DFT results

r²SCAN+SOC gives MgYCu3Ag (R3m) a computed bandgap energy of 0.0 eV.

PBEsol gives SiSn (P-6m2) (at 1 GPa) (remark: doubtful: the gap is so narrow that the bands may be crossed or inverted) a computed bandgap energy of 0.1 eV.

HSE12s gives RhCu4 (I4/m) a computed bandgap energy of 0.0 eV.

r²SCAN+D3(BJ)-ATM predicts that Hf2TaSe4Te2 (P3m1) (-1% uniaxial strain along [1-100]) has a computed bandgap energy of 0.0 eV.

HSE06 gives HfLiZn (P-6m2) a computed bandgap energy of 0.0 eV.

HSE06 predicts that Ca2Ag5AuGa4 (Immm) has a computed bandgap energy of 0.0 eV.

HSE06 predicts that Pb2In2STe4 (R3m) (on the lattice of Pb2Bi2STe4) has a computed bandgap energy of 0.0 eV.

HSE06 predicts that ordered Ba0.5Sr0.5I1.5Cl0.5 (R3m) has a computed bandgap energy of 4.9 eV.